We ran DFT (r2SCAN) on Pt₁₂Cr₃Ta (P4/mmm, #123) and found that its E_form is -0.45 eV/atom.

When Au₄Ag₄Sr₃ (Immm, #71) is calculated with DFT (r2SCAN), the average volume per atom is 24.5 Å3/atom.

We ran r2SCAN+rVV10 shifted to the HSE06 gap on ordered Hg₀.₂₅Cd₀.₇₅Te (P-43m, #215) and found that its long-wavelength limit of the optical refractive index n∞ is 2.86, its high-frequency dielectric constant is 8.18, its n at 589 nm is 3.19, its direct absorption onset at α = 1 μm⁻¹ is 1.15 eV, its calculated E_onset − Eg is 0.03 eV and its direct absorption onset at α = 10 μm⁻¹ is 2.34 eV.

We ran DFT (r2SCAN) on Mg2Pd5Sb (Pbam) and found that its minimum palladium–antimony bond distance d_min is 2.67 Å and its minimum magnesium–palladium bond distance d_min is 2.68 Å.

When Al₅Mg₇Sr (Imm2, #44) is calculated with DFT (r2SCAN), the elastic modulus c44 is 28.0 GPa, the elastic modulus c55 is 31.3 GPa and the elastic modulus c66 is 28.3 GPa.

We ran DFT (r2SCAN) on PmTiSbO6 (P-31c) and found that its average volume per atom is 13.1 Å3/atom.

When NiPd3Cu4 (Immm) is calculated with DFT (r2SCAN), the on-site magnetic moment m_Ni is 0.70 Bohr magnetons.

We ran DFT (r2SCAN) on V4WRu (Cmmm) and found that its average Bader charge of V is 0.56 e, its average Bader charge of W is -0.81 e and its average Bader charge of Ru is -1.44 e.

When Al₂BaTe₄ (P4/nbm, #125) is calculated with r2SCAN+rVV10 shifted to the HSE06 gap, the refractive index for 589 nm light polarised normal to the c axis is 2.67 and the refractive index for 589 nm light polarised parallel to the c-axis is 2.88.

We ran DFT (r2SCAN) on Ta₃SiS₆ (P6₃/mcm, #193) and found that its Vzz(Si) is 0.32 ×10²¹ V/m², its Si quadrupolar asymmetry parameter ηQ is 0.00, its Vzz(S) is 4.99 ×10²¹ V/m², its S quadrupolar asymmetry parameter ηQ is 0.33, its magnitude of CQ(S) is 8.37 MHz and its highest nuclear quadrupole resonance frequency of sulfur is 4.26 MHz.

When Bi₂Ba₃F₁₂ (P1, #1) is calculated with DFT (r2SCAN), the F 2p electron count per atom (filled states) is 5.7 and the centre of gravity of the occupied F 2p states with respect to the top of the valence band is -1.58 eV.

When CH₄LiO₃P (P2₁/c, #14) is calculated with r2SCAN+rVV10 shifted to the HSE06 gap, the n(589 nm) at 31° from c is 1.52, the n (λ = 589 nm, E at 38° to a) is 1.53 and the refractive index at 589 nm for light polarized along b is 1.55.

When SnGa₂Ni₉ (P4/mmm, #123) is calculated with DFT (r2SCAN), the compression modulus is 196 GPa.

When MgBaTe₂O₇ (Ama2, #40) is calculated with GW (G₀W₀@r2SCAN), the calculated electronic band gap is 4.54 eV.

When CoTa₂Ti₂ (I4/mmm, #139) is calculated with DFT (r2SCAN), the R(450 nm) is 53 %, the R(550 nm) is 54 %, the R(633 nm) is 60 % and the R(650 nm) is 60 %.

We ran DFT (r2SCAN) on LaCu2Sb2 (Cmcm) and found that its interband imaginary permittivity ε″ at 3 eV is 15 and its interband imaginary permittivity ε″ at 5 eV is 8.7.